Calculated properties

[r²SCAN] AlFe (P4/mmm, no. 123): phonon free energy Fph(50 K) = 45 meV per atom, phonon free energy Fph(100 K) = 44 meV per atom, phonon free energy Fph(200 K) = 32 meV per atom, phonon free energy Fph(298 K) = 11 meV per atom, phonon free energy Fph(600 K) = -94 meV per atom, phonon free energy Fph(1000 K) = -292 meV per atom
[r2SCAN+rVV10] La5CuBi3 (P63/mcm): phonon free energy Fph(50 K) = 14 meV per atom, phonon free energy Fph(100 K) = 5 meV per atom, phonon free energy Fph(200 K) = -29 meV per atom, phonon free energy Fph(298 K) = -74 meV per atom, phonon free energy Fph(600 K) = -259 meV per atom, phonon free energy Fph(1000 K) = -564 meV per atom
[r²SCAN] G-phase Co16Si7Ta6: phonon free energy Fph(50 K) = 46 meV per atom, phonon free energy Fph(100 K) = 44 meV per atom, phonon free energy Fph(200 K) = 32 meV per atom, phonon free energy Fph(298 K) = 10 meV per atom, phonon free energy Fph(600 K) = -96 meV per atom, phonon free energy Fph(1000 K) = -295 meV per atom
[r²SCAN] In3O6Sn (R-3, no. 148): phonon free energy Fph(50 K) = 53 meV per atom, phonon free energy Fph(100 K) = 51 meV per atom, phonon free energy Fph(200 K) = 40 meV per atom, phonon free energy Fph(298 K) = 21 meV per atom, phonon free energy Fph(600 K) = -78 meV per atom, phonon free energy Fph(1000 K) = -267 meV per atom
[r²SCAN] Mg3O6Ru (R-3, no. 148): phonon free energy Fph(50 K) = 69 meV per atom, phonon free energy Fph(100 K) = 68 meV per atom, phonon free energy Fph(200 K) = 61 meV per atom, phonon free energy Fph(298 K) = 47 meV per atom, phonon free energy Fph(600 K) = -32 meV per atom, phonon free energy Fph(1000 K) = -192 meV per atom
[r²SCAN] AcAsO2Ti (Cmcm, no. 63): phonon free energy Fph(50 K) = 45 meV per atom, phonon free energy Fph(100 K) = 42 meV per atom, phonon free energy Fph(200 K) = 28 meV per atom, phonon free energy Fph(298 K) = 4 meV per atom, phonon free energy Fph(600 K) = -109 meV per atom, phonon free energy Fph(1000 K) = -317 meV per atom
[r2SCAN+U] NiGa2O4 (Imma): phonon free energy Fph(50 K) = 71 meV per atom, phonon free energy Fph(100 K) = 70 meV per atom, phonon free energy Fph(200 K) = 63 meV per atom, phonon free energy Fph(298 K) = 50 meV per atom, phonon free energy Fph(600 K) = -27 meV per atom, phonon free energy Fph(1000 K) = -183 meV per atom
[r²SCAN] florenskyite (FePTi): phonon free energy Fph(50 K) = 49 meV per atom, phonon free energy Fph(100 K) = 48 meV per atom, phonon free energy Fph(200 K) = 38 meV per atom, phonon free energy Fph(298 K) = 19 meV per atom, phonon free energy Fph(600 K) = -79 meV per atom, phonon free energy Fph(1000 K) = -266 meV per atom
[r2SCAN+rVV10] michenerite (BiPdTe): phonon free energy Fph(50 K) = 19 meV per atom, phonon free energy Fph(100 K) = 12 meV per atom, phonon free energy Fph(200 K) = -16 meV per atom, phonon free energy Fph(298 K) = -56 meV per atom, phonon free energy Fph(600 K) = -222 meV per atom, phonon free energy Fph(1000 K) = -502 meV per atom
[r²SCAN] PrVO4 (I41/amd): phonon free energy Fph(50 K) = 70 meV per atom, phonon free energy Fph(100 K) = 68 meV per atom, phonon free energy Fph(200 K) = 58 meV per atom, phonon free energy Fph(298 K) = 41 meV per atom, phonon free energy Fph(600 K) = -48 meV per atom, phonon free energy Fph(1000 K) = -221 meV per atom
[r²SCAN] Y3InO6 (R-3): phonon free energy Fph(50 K) = 59 meV per atom, phonon free energy Fph(100 K) = 58 meV per atom, phonon free energy Fph(200 K) = 49 meV per atom, phonon free energy Fph(298 K) = 32 meV per atom, phonon free energy Fph(600 K) = -58 meV per atom, phonon free energy Fph(1000 K) = -233 meV per atom
[r²SCAN] Bi2CaO6Pd (R3, no. 146): phonon free energy Fph(50 K) = 55 meV per atom, phonon free energy Fph(100 K) = 52 meV per atom, phonon free energy Fph(200 K) = 39 meV per atom, phonon free energy Fph(298 K) = 18 meV per atom, phonon free energy Fph(600 K) = -85 meV per atom, phonon free energy Fph(1000 K) = -278 meV per atom
[r²SCAN] B2O3-II: phonon free energy Fph(50 K) = 135 meV per atom, phonon free energy Fph(100 K) = 135 meV per atom, phonon free energy Fph(200 K) = 133 meV per atom, phonon free energy Fph(298 K) = 128 meV per atom, phonon free energy Fph(600 K) = 90 meV per atom, phonon free energy Fph(1000 K) = -6 meV per atom
[r2SCAN+rVV10] anti-CdCl2-type Cs2O: phonon free energy Fph(50 K) = 19 meV per atom, phonon free energy Fph(100 K) = 10 meV per atom, phonon free energy Fph(200 K) = -22 meV per atom, phonon free energy Fph(298 K) = -66 meV per atom, phonon free energy Fph(600 K) = -243 meV per atom, phonon free energy Fph(1000 K) = -538 meV per atom
[r²SCAN] NbSb3O8 (Pc): phonon free energy Fph(50 K) = 66 meV per atom, phonon free energy Fph(100 K) = 64 meV per atom, phonon free energy Fph(200 K) = 54 meV per atom, phonon free energy Fph(298 K) = 37 meV per atom, phonon free energy Fph(600 K) = -52 meV per atom, phonon free energy Fph(1000 K) = -226 meV per atom
[r2SCAN+rVV10] Bi3RbS5 (Pnma, no. 62): phonon free energy Fph(50 K) = 25 meV per atom, phonon free energy Fph(100 K) = 18 meV per atom, phonon free energy Fph(200 K) = -8 meV per atom, phonon free energy Fph(298 K) = -44 meV per atom, phonon free energy Fph(600 K) = -201 meV per atom, phonon free energy Fph(1000 K) = -467 meV per atom